Simulation summary

Be2Cd2STe3 (Pmm2) was studied in MS-PBEl, where its mh* (harmonic average over directions) equals 0.307 m_e.

Cd2MgHg2ZnS6 (Cm) (-2% (001) biaxial strain) was studied in PBEsol (remark: doubtful), where its mean electronic dielectric constant ε∞ equals 6.876 and its long-wavelength refractive index n∞ averaged over polarisation directions equals 2.622.

CuSbTe (Pmn21) was studied in PBEsol, where its calculated energy gap equals 0.00 eV.

Sr2CaWO6 (I4/m) was studied in WC (remark: doubtful: it includes the strain energy of another functional's geometry), where its enthalpy of formation equals -2.86 eV per atom.

Ga2Al2As3Sb (Cmm2) was studied in LDA, where its lowest zone-center optical phonon frequency (negative if imaginary) equals 64.73 cm^-1.

Within PBEsol, Al2AsSb (I-42d) (+1.2% (001) biaxial strain) (remark: without LO-TO splitting) is found to have a maximum zone-center phonon frequency (no LO-TO splitting) of 351 cm^-1.

Within SCAN+rVV10, Ta5NbC2N4 (Amm2) (remark: doubtful: it includes the strain energy of another functional's geometry) is found to have an enthalpy of formation of -1.02 eV per atom.

Zn4SSe2Te (P-4m2) was studied in r²SCAN (remark: without LO-TO splitting), where its maximum zone-center phonon frequency (no LO-TO splitting) equals 287 cm^-1.

Within PET-OMat-S (machine-learned potential), La2Cu2GeSn (P-6m2) is found to have an elastic constant C44 of 39.23 GPa, a Poisson's ratio (Hill) of 0.283, a polycrystalline P-wave velocity of 4.087 km/s, a polycrystalline transverse sound velocity of 2.248 km/s and a θD from the mean sound velocity of 259.9 K.

Within PBEsol, BaPbW2O6 (Fm-3m) (remark: doubtful: the cell and its end members may not have kept one structure) is found to have a ΔE_mix vs. Pm-3m BaWO3 and Pm-3m PbWO3 of 1.344 meV/atom.

Within LDA, Ti4ZnAlN2 (P-6m2) is found to have a DOS near EF (about ±0.2 eV) of 0.415 states/eV per atom.

Within HSE12s+SOC, Ge3S2Se3Te (P3m1) is found to have a calculated energy gap of 0.00 eV.